{"compound": "CdZn7S6Se2", "space_group": "P3m1", "method": "Stillinger-Weber (force field)", "remark": "without LO-TO splitting", "highest-frequency Γ mode without LO–TO splitting [cm-1]": 460}
{"compound": "Hf6Ga2C", "space_group": "P4/mmm", "system": "lattice parameters set to Ti6Ga2C values", "method": "r2SCAN", "remark": "without LO-TO splitting", "highest-frequency Γ mode without LO–TO splitting [cm-1]": 824}
{"compound": "Rh2PtInB", "space_group": "P4/mmm", "system": "lattice parameters set to Rh2NiInB values", "method": "PBEsol", "calculated electronic band gap [eV]": 0.00}
{"compound": "Cs2KCo3Se6", "space_group": "C2/m", "system": "(100) in-plane biaxial strain of +1.2%", "method": "HSE06", "lowest q = 0 optical phonon frequency ν_opt (minus sign if imaginary) [cm-1]": 46.29}
{"compound": "Y2SiS", "space_group": "P4/mmm", "method": "PET-OMAD-S (machine-learned potential)", "enthalpy of formation [eV per atom]": -1.49}
{"compound": "Ti2VMoN2", "space_group": "Imm2", "system": "-2% strain applied along the [001] axis", "method": "MACE-MPA-0 (machine-learned potential)", "volume [Å³ per atom]": 11.8}
{"compound": "YZnGa2", "space_group": "P4/mmm", "method": "PBEsol", "remark": "without LO-TO splitting", "highest-frequency Γ mode without LO–TO splitting [cm-1]": 217}
{"compound": "Sc3Sb2S", "space_group": "Immm", "method": "PET-OMAD-S (machine-learned potential)", "volume [Å³ per atom]": 21.9}
{"compound": "Sc6Co2NiPt3", "space_group": "I4mm", "method": "PET-OMat-S (machine-learned potential)", "volume [Å³ per atom]": 16.8}
{"compound": "NaAg3ZrSe4", "space_group": "P-43m", "system": "(111) in-plane biaxial strain of -1%", "method": "PBEsol", "energy relative to the unstrained structure [meV atom⁻¹]": 0.549, "average in-plane stress (σ_xx + σ_yy)/2 (tensile > 0) [GPa]": -0.325}
{"compound": "TaCu3", "space_group": "Pm-3m", "method": "OFR2", "enthalpy of formation [eV per atom]": 0.36}
{"compound": "Cd2Zr3O8", "space_group": "C2/m", "method": "r2SCAN+D3(BJ)-ATM", "remark": "doubtful: it includes the strain energy of another functional's geometry", "enthalpy of formation [eV per atom]": -2.89}
{"compound": "TiAu2Zn", "space_group": "I4/mmm", "system": "on the lattice of TiPd2Zn", "method": "rev-vdW-DF2", "DOS within ~0.2 eV of E_F [states/eV per atom]": 0.684, "average electron speed at the Fermi level [10⁵ m/s]": 3.295}
{"compound": "ordered GeS0.2Se0.8", "space_group": "C2/m", "method": "PET-MAD-S 1.6 (machine-learned potential)", "volume [Å³ per atom]": 21.9}
{"compound": "LaYCu2Al6", "space_group": "Amm2", "system": "on the lattice of LaYCu2In6", "method": "MACE-MPA-0 (machine-learned potential)", "remark": "without LO-TO splitting", "highest-frequency Γ mode without LO–TO splitting [cm-1]": 228}
{"compound": "ordered Hf0.5Zr2.5As4", "space_group": "I-4", "method": "PBEsol", "volume [Å³ per atom]": 18.7}
{"compound": "Ti4GaSi", "space_group": "I422", "method": "LDA", "remark": "doubtful: it includes the strain energy of another functional's geometry", "enthalpy of formation [eV per atom]": -0.53}
{"compound": "Hg7S3SeTe3", "space_group": "R3m", "system": "lattice parameters set to Cd7S3SeTe3 values", "method": "PBEsol", "remark": "without LO-TO splitting", "highest-frequency Γ mode without LO–TO splitting [cm-1]": 269}
{"compound": "dimagnesium carbide", "space_group": "Fm-3m", "method": "vdW-DF3-opt1", "lowest q = 0 optical phonon frequency ν_opt (minus sign if imaginary) [cm-1]": 375.3}
{"compound": "Sr2ZnGa3Al4", "space_group": "P-4m2", "method": "PBEsol", "lowest q = 0 optical phonon frequency ν_opt (minus sign if imaginary) [cm-1]": 46.84, "ab-plane electron-phonon resistivity at 300 K [micro-ohm cm]": 16.26, "c-axis electron-phonon resistivity at 300 K [micro-ohm cm]": 112.9, "EPC constant λ": 0.330, "mean free path of electrons at 300 K [nm]": 10.58}
{"compound": "ScAl4P3Se3", "space_group": "Pmm2", "method": "r2SCAN", "volume [Å³ per atom]": 23.8}
{"compound": "Ba2Y2O5", "space_group": "C2/m", "method": "r2SCAN+D3(BJ)-ATM", "relative permittivity ε_r (electronic contribution, averaged over directions)": 3.913, "n_∞ (orientational average)": 1.978}
{"compound": "ordered MgS0.5Se0.5", "space_group": "P-4m2", "system": "(100) plane strained biaxially by +1.5%, remaining dimensions unchanged", "method": "PBEsol+D3", "calculated electronic band gap [eV]": 2.39}
{"compound": "RbMgAgTe2", "space_group": "I-4m2", "system": "+1% uniaxial strain along [001]", "method": "PET-OMat-S (machine-learned potential)", "volume [Å³ per atom]": 33.2}